First-principles data

| Crystal | Symmetry | System | Functional | Remark | Result |
|---|---|---|---|---|---|
| Y2MnSnO6 | R3 | - | SOGGA | - | highest spin magnetic moment among all atomic sites 4.400 μB |
| perovskite zinc metagermanate | Pnma | Si_Ge, 1/8 substitution | PBEsol | - | computed maximum bandgap in the neighbourhood of the Fermi energy 2.104 eV; computed occupied-unoccupied gap 2.104 eV |
| Sr2Pd4As3 | I-4m2 | - | HSE12s | - | computed bandgap energy 0.0 eV |
| Mn2PdAu3 | Cmmm | Au_Pd[0], 36-atom supercell | r²SCAN | - | electronic density of states near the Fermi level (within about 0.4 eV) 0.380 states/eV per atom; total spin magnetic moment of the cell 0.000 μB; highest spin magnetic moment among all atomic sites 4.376 μB |
| Ag5Al4 | I4/mmm | neutral Ag vacancy (next to 6 Ag and 6 Al), 27-atom cell | r²SCAN | - | electronic density of states near the Fermi level (within about 0.4 eV) 0.326 states/eV per atom |
| ordered ZrW0.5Mo0.5S4 | Pmm2 | F_i[0], 24-atom supercell | GFN1-xTB (tight binding) | doubtful: the cell, or its vacuum, may be too small for this result | electronic density of states near the Fermi level (within about 0.4 eV) 0.586 states/eV per atom |
| VMo2NbO8 | Cmmm | - | r²SCAN | not the ground state | a-axis lattice constant 6.707 angstrom; lattice constant b 6.815 angstrom; lattice parameter c 5.739 angstrom |
| ordered In0.125Ga0.375Al0.5As | C2 | Vac_Al[0] (site 1 of 3), relative to the pure elements, supercell of 32 atoms | r²SCAN | - | defect formation enthalpy ΔH_f 4.1 eV |